DFT results

r2SCAN gives monoclinic ordered Rb0.5K0.5O2 (C2/m) an O–O nearest-neighbor distance of 1.33 Å, a shortest K–O bond length of 2.72 Å and a shortest Rb–O bond length of 2.80 Å.

r2SCAN predicts that tetragonal Sn13Ni4Yb7 (P4/m) has a shortest Ni–Sn bond length of 2.48 Å, a Sn–Sn nearest-neighbor distance of 2.86 Å and a shortest Yb–Sn bond length of 3.14 Å.

r²SCAN+rVV10 predicts that triclinic C8H18O12U (P-1) has a shortest H–O bond length of 0.98 Å, a shortest H–C bond length of 1.09 Å, a shortest C–O bond length of 1.23 Å and a shortest U–O bond length of 1.77 Å.

r2SCAN predicts that orthorhombic Cr8Nb3Si8 (Pnma) has a Cr–Cr nearest-neighbor distance of 2.36 Å, a shortest Cr–Si bond length of 2.38 Å and a shortest Nb–Si bond length of 2.55 Å.